DFT results

Task: estimate the PBE result for Pd4GeSi [Pmmn].
Answer: density of states within about 0.4 eV of the Fermi level 0.472 states/eV per atom

Q: What does AM05 give for the Ti-Ag compound Ti$_{2}$Ag [#139] (in the Zr$_{2}$Ag lattice)?
A: The mean Fermi velocity is 3.123 10⁵ m/s.